Computed values

CaSbAsO6 (P-31c) by r²SCAN → Pugh's ductility index (B/G) 1.89, longitudinal sound velocity 6.45 km s⁻¹, vt 3.59 km s⁻¹, mean sound speed 4.00 km s⁻¹, Debye temperature TD 514 K, lower limit of lattice thermal conductivity 1.4 W m-1 K-1
orthorhombic PbSr₃Se₄ (Pmmm) by r2SCAN+rVV10 → calculated bandgap energy 2.25 eV
tetragonal Ru₅V₄Hf (P4/mmm) by r²SCAN → modulus of rigidity 86.5 GPa, modulus of elasticity in tension 231 GPa, Poisson's ratio (μ) 0.34, volumetric mass density 10.4 g/cc, modulus of hydrostatic compression 237 GPa, universal anisotropy index A^U 0.20
monoclinic K₄(CO₃)₂·3H₂O (C2/c) by r2SCAN+rVV10 shifted to the HSE06 gap → direct absorption onset at α = 1 μm⁻¹ 7.64 eV, calculated absorption edge offset above Eg 1.46 eV, direct absorption onset at α = 10 μm⁻¹ 8.22 eV, α_dir(589 nm) 0.00 per μm, ideal solar cell efficiency η (thickness L = 0.5 μm, direct absorption) 0.0 %
Ti2C (Pbcn) by r²SCAN → abs. cross section per particle volume (small sphere in water, 400–700 nm) 15 μm²/μm³, abs. cross section per particle volume (small sphere in water, 700–1350 nm) 6.6 μm²/μm³
orthorhombic Rh₇Y₃P₂ (Cmmm) by r²SCAN → 4d-projected local density of states at the Fermi level per eV per yttrium atom 0.29, 4d-projected local density of states at the Fermi level per eV per rhodium atom 0.55, 3p-projected local density of states at the Fermi level per eV per phosphorus atom 0.23
tetragonal Zn₅Ag₂Ni (I4/mmm) by r²SCAN → second-order elastic constant C11 163 GPa, second-order elastic constant C12 82.4 GPa, second-order elastic constant C13 112 GPa, second-order elastic constant C33 121 GPa, second-order elastic constant C44 64.8 GPa, second-order elastic constant C66 47.9 GPa
AgGaAl4S8 (P-42m) by r²SCAN → electron DOS mass mde 0.67 m_0, effective density of states in the conduction band at 300 K 1.4e+19 cm^-3, energy of the next conduction band above the lowest one 0.11 eV, mh* 1.3 m_0, hole density-of-states effective mass 4.7 m_0, hole effective density of states (Nv) at 300 K 2.6e+20 cm^-3
BaCaPdSi3 (Fmmm) by r²SCAN → principal EFG component Vzz at the Ba site -7.61 ×10²¹ V/m², Ba quadrupolar asymmetry parameter ηQ 0.18, Ba quadrupolar coupling magnitude 43.4 MHz, highest NQR transition frequency for Ba 21.8 MHz, principal EFG component Vzz at the Ca site -0.95 ×10²¹ V/m², Ca quadrupolar asymmetry parameter ηQ 0.60
triclinic VSb₄O₁₂ (P1) by r2SCAN+U → hole effective density of states (Nv) at 300 K 5.3e+20 cm^-3, energy separation to the next valence band of the same spin 0.38 eV, separation of the valence-band edges of the two spin channels 0.45 eV
hexagonal AlFeLa₃S₇ (P6₃) by r²SCAN → maximum local spin magnetic moment μ_spin within a sphere 3.36 μ_B, avg. spin splitting (VBM − 1 eV to VBM) 0.012 eV, average spin splitting within 1 eV above the conduction band minimum 0.006 eV, energy difference E_non-AM − EAM between the most stable non-altermagnetic and altermagnetic orders 0.1 meV per magnetic atom
tetragonal Ir₃NiLa₂Si₄ (P4̄m2) by r²SCAN → V/N 17.4 A^3/atom